Calculated properties

Within r2SCAN+U, Ca2ScMoO6 [P21/c] is found to have a Mo a-axis RMS displacement at 298 K of 0.055 Å, an rms vibrational amplitude of Mo in the b direction at 298 K of 0.055 Å, a root-mean-square displacement of molybdenum along the c axis at 298 K of 0.054 Å, an O a-axis RMS displacement at 298 K of 0.081 Å, an rms vibrational amplitude of O in the b direction at 298 K of 0.082 Å and a root-mean-square displacement of oxygen along the c axis at 298 K of 0.083 Å. Within r²SCAN, Cd2BeO3 [Cmc21] is found to have an O a-axis RMS displacement at 298 K of 0.092 Å, an rms vibrational amplitude of O in the b direction at 298 K of 0.088 Å and a root-mean-square displacement of oxygen along the c axis at 298 K of 0.096 Å. NaZnAs [P4/nmm] was studied in r²SCAN, where its root-mean-square displacement of sodium along the c axis at 298 K equals 0.131 Å, its rms thermal displacement of Na atoms normal to the c axis at 298 K equals 0.142 Å, its root-mean-square displacement of zinc along the c axis at 298 K equals 0.117 Å, its rms thermal displacement of Zn atoms normal to the c axis at 298 K equals 0.110 Å, its root-mean-square displacement of arsenic along the c axis at 298 K equals 0.099 Å and its rms thermal displacement of As atoms normal to the c axis at 298 K equals 0.099 Å. LiVO2 [C2/m] was studied in r2SCAN+U, where its Li a-axis RMS displacement at 298 K equals 0.124 Å, its rms vibrational amplitude of Li in the b direction at 298 K equals 0.123 Å, its root-mean-square displacement of lithium along the c axis at 298 K equals 0.108 Å, its V a-axis RMS displacement at 298 K equals 0.058 Å, its rms vibrational amplitude of V in the b direction at 298 K equals 0.056 Å and its root-mean-square displacement of vanadium along the c axis at 298 K equals 0.065 Å. SrGa₂Te₄ [Cccm, no. 66] was studied in r2SCAN+rVV10, where its Te a-axis RMS displacement at 298 K equals 0.113 Å, its rms vibrational amplitude of Te in the b direction at 298 K equals 0.117 Å and its root-mean-square displacement of tellurium along the c axis at 298 K equals 0.116 Å. Within r2SCAN+U, Ba₂YWO₆ [P4₂/m, no. 84] is found to have a root-mean-square displacement of oxygen along the c axis at 298 K of 0.103 Å and an rms thermal displacement of O atoms normal to the c axis at 298 K of 0.103 Å. wolframite-type scandium orthotantalate [P2/c, no. 13] was studied in r²SCAN, where its Sc a-axis RMS displacement at 298 K equals 0.066 Å, its rms vibrational amplitude of Sc in the b direction at 298 K equals 0.072 Å, its root-mean-square displacement of scandium along the c axis at 298 K equals 0.067 Å, its Ta a-axis RMS displacement at 298 K equals 0.060 Å, its rms vibrational amplitude of Ta in the b direction at 298 K equals 0.058 Å and its root-mean-square displacement of tantalum along the c axis at 298 K equals 0.056 Å. MnGaAlSe₄ [I-4, no. 82] was studied in r2SCAN+rVV10, where its root-mean-square displacement of manganese along the c axis at 298 K equals 0.126 Å, its rms thermal displacement of Mn atoms normal to the c axis at 298 K equals 0.113 Å, its root-mean-square displacement of gallium along the c axis at 298 K equals 0.099 Å, its rms thermal displacement of Ga atoms normal to the c axis at 298 K equals 0.112 Å, its root-mean-square displacement of aluminum along the c axis at 298 K equals 0.102 Å and its rms thermal displacement of Al atoms normal to the c axis at 298 K equals 0.102 Å. Within r2SCAN+rVV10, ordered AuSe₀.₅S₀.₅ [Cm, no. 8] is found to have an Au a-axis RMS displacement at 298 K of 0.137 Å, an rms vibrational amplitude of Au in the b direction at 298 K of 0.121 Å, a root-mean-square displacement of gold along the c axis at 298 K of 0.109 Å, a Se a-axis RMS displacement at 298 K of 0.129 Å, an rms vibrational amplitude of Se in the b direction at 298 K of 0.104 Å and a root-mean-square displacement of selenium along the c axis at 298 K of 0.118 Å. C4H14Al2N2O10P2 [P21/c] was studied in r2SCAN+rVV10, where its Al a-axis RMS displacement at 298 K equals 0.094 Å, its rms vibrational amplitude of Al in the b direction at 298 K equals 0.072 Å, its root-mean-square displacement of aluminum along the c axis at 298 K equals 0.080 Å, its C a-axis RMS displacement at 298 K equals 0.137 Å, its rms vibrational amplitude of C in the b direction at 298 K equals 0.127 Å and its root-mean-square displacement of carbon along the c axis at 298 K equals 0.119 Å. ZnPtIrO₆ [P-31c, no. 163] was studied in r²SCAN, where its root-mean-square displacement of oxygen along the c axis at 298 K equals 0.088 Å and its rms thermal displacement of O atoms normal to the c axis at 298 K equals 0.075 Å. BaMg₃(CO₃)₄ [R32, no. 155] was studied in r²SCAN, where its root-mean-square displacement of barium along the c axis at 298 K equals 0.099 Å, its rms thermal displacement of Ba atoms normal to the c axis at 298 K equals 0.092 Å, its root-mean-square displacement of magnesium along the c axis at 298 K equals 0.089 Å, its rms thermal displacement of Mg atoms normal to the c axis at 298 K equals 0.081 Å, its root-mean-square displacement of carbon along the c axis at 298 K equals 0.088 Å and its rms thermal displacement of C atoms normal to the c axis at 298 K equals 0.076 Å.